Computed values

TiTaN₂ [I4₁/amd, No. 141], V_Ti–F complex, F next to 6 N, 2 Ta and 1 Ti / r2SCAN (remark: the real crystal is probably full of vacancies, unlike this ideal one) / shortest F-N distance 2.16 Å / shortest F-Ta distance 2.16 Å / shortest F-Ti distance 2.20 Å / distance of F from the nearest ideal Ti site (a vacated one) 0.90 Å